| Compound | Space group | Functional | Result |
|---|---|---|---|
| ordered Ba2As0.5P0.5 | No. 123 | r2SCAN+rVV10 | Ba–P nearest-neighbor distance 3.32 Å; Ba–As nearest-neighbor distance 3.37 Å |
| Cs2KU2S7 | No. 63 | r2SCAN+rVV10 | U–S nearest-neighbor distance 2.44 Å; Cs–S nearest-neighbor distance 3.53 Å; K–S nearest-neighbor distance 3.59 Å |
| VCrFeGa | No. 216 | r²SCAN | Cr–Ga nearest-neighbor distance 2.57 Å; V–Cr nearest-neighbor distance 2.57 Å; V–Fe nearest-neighbor distance 2.57 Å |
| La2Sc2Si2N | No. 139 | r²SCAN | Sc–N nearest-neighbor distance 2.19 Å; La–N nearest-neighbor distance 2.69 Å; Sc–Si nearest-neighbor distance 2.94 Å |
| Ca5In2N4 | Cmce | r²SCAN | In–N nearest-neighbor distance 2.15 Å; Ca–N nearest-neighbor distance 2.36 Å |
| BaLa2 | No. 139 | r²SCAN | minimum La–La interatomic distance 3.71 Å; minimum Ba–Ba interatomic distance 3.91 Å |
| CrNi4 | No. 71 | r²SCAN | minimum Ni–Ni interatomic distance 2.43 Å; minimum Cr–Cr interatomic distance 2.48 Å |
| YZr3 | No. 187 | r²SCAN | minimum Zr–Zr interatomic distance 3.15 Å; minimum Y–Y interatomic distance 3.33 Å |
| Sr3Ca2P3 | No. 193 | r2SCAN+rVV10 | Sr–P nearest-neighbor distance 2.98 Å; Ca–P nearest-neighbor distance 3.15 Å |
| Li2IrO3 | P-1 | r²SCAN | Li–O nearest-neighbor distance 1.98 Å; Ir–O nearest-neighbor distance 2.00 Å |
| La4IrAg2 | No. 12 | r²SCAN | La–Ir nearest-neighbor distance 2.79 Å; minimum Ag–Ag interatomic distance 2.86 Å |
| K5UO6 | C2/m | r²SCAN | U–O nearest-neighbor distance 2.05 Å; K–O nearest-neighbor distance 2.64 Å |
| Cs2UMo3O12 | P2/c | r2SCAN+U | Mo–O nearest-neighbor distance 1.82 Å; U–O nearest-neighbor distance 2.03 Å; Cs–O nearest-neighbor distance 3.21 Å |
| K8I3Br4 | No. 12 | r2SCAN+rVV10 | K–Br nearest-neighbor distance 3.30 Å; K–I nearest-neighbor distance 3.39 Å |
| Rb8Br3Cl4 | No. 12 | r2SCAN+rVV10 | Rb–Cl nearest-neighbor distance 3.30 Å; Rb–Br nearest-neighbor distance 3.35 Å |
| TiMn | No. 227 | r²SCAN | minimum Mn–Mn interatomic distance 2.76 Å; minimum Ti–Ti interatomic distance 2.76 Å |
| Fe(SO4)2 | No. 2 | r2SCAN+rVV10 | S–O nearest-neighbor distance 1.43 Å; Fe–O nearest-neighbor distance 1.90 Å |
| Ba6Sn2N | No. 14 | r²SCAN | Ba–N nearest-neighbor distance 2.71 Å; Ba–Sn nearest-neighbor distance 3.54 Å |
| LiTl3Np2Se6 | C2/m | r2SCAN+rVV10 | Np–Se nearest-neighbor distance 2.82 Å; Li–Se nearest-neighbor distance 2.87 Å; Tl–Se nearest-neighbor distance 3.25 Å |
| Nb2Mn3Ir | No. 5 | r²SCAN | minimum Mn–Mn interatomic distance 2.42 Å; Mn–Ir nearest-neighbor distance 2.53 Å; Nb–Ir nearest-neighbor distance 2.82 Å |
| Sr2VO4 | C2/m | r2SCAN+U | V–O nearest-neighbor distance 1.87 Å; Sr–O nearest-neighbor distance 2.45 Å |
| K2NpSnBr8 | No. 10 | r2SCAN+rVV10 | Np–Br nearest-neighbor distance 2.75 Å; Sn–Br nearest-neighbor distance 2.84 Å; K–Br nearest-neighbor distance 3.13 Å |
| YVO3 | No. 14 | r2SCAN+U | V–O nearest-neighbor distance 1.98 Å; Y–O nearest-neighbor distance 2.25 Å |
| Rb2KHg3F12 | No. 2 | r²SCAN | Hg–F nearest-neighbor distance 2.03 Å; K–F nearest-neighbor distance 2.66 Å; Rb–F nearest-neighbor distance 2.75 Å |